According to r2SCAN, RhBiSe (P213) has a median energy of the optical transitions of 2.030 eV. At the r2SCAN level, tetragonal Sr2AgCuS2F2 (P-4m2, no. 115) shows a median energy of the optical transitions of 6.526 eV. According to r2SCAN, rhombohedral CdSnBr6 (R-3, no. 148) (constrained to the CdOsBr6 lattice) has a median energy of the optical transitions of 6.747 eV. At the revTPSS level, zinc-blende boron nitride (shear strain of +3.6% between the [110] and [001] directions) shows a median energy of the optical transitions of 12.37 eV, an energy relative to the unstrained cell of 10.76 meV/atom and a shear stress of 16.14 GPa. According to PBEsol, Cd3HgSe2Te2 (Amm2) has a median energy of the optical transitions of 3.201 eV. At the WC level, alpha-lithium nitride shows a median energy of the optical transitions of 3.396 eV and an energy relative to the Pm-3m structure of -12.71 meV/atom. According to MS1, tetragonal Ba2TiGeO6 (P4/mmm, no. 123) (constrained to the Ba2ZrGeO6 lattice) has a median energy of the optical transitions of 6.697 eV. At the r2SCAN-L level, BaGe3Te4 (Pm) shows a median energy of the optical transitions of 2.769 eV. According to PBEsol, trigonal InSnO3 (P-31m, no. 162) (ε_biax = -2.4% in the (0001) plane) has a median energy of the optical transitions of 5.775 eV, an energy relative to the unstrained cell of 11.12 meV/atom and a mean in-plane stress, positive in tension of -4.299 GPa. At the MN15 level, tetragonal Ba2CuInO3S (P4/nmm, no. 129) (shear strain of +1.5% between the [110] and [001] directions) shows a median energy of the optical transitions of 9.698 eV. According to HSE12, triclinic ordered HgSe0.75S0.25 (P-1, no. 2) has a median energy of the optical transitions of 5.441 eV. According to HSE06+BSE, Hf2N2Se (P-3m1) has a median energy of the optical transitions of 5.734 eV.